First-principles data

| Compound | Space group | Method | Energy of mixing from LiCd2GaS4 and LiCd2GaSe4 in the I-42m structure [meV/atom] |
|---|---|---|---|
| monoclinic GaCd2LiSeS3 | Cm | r²SCAN-L | 3.855 |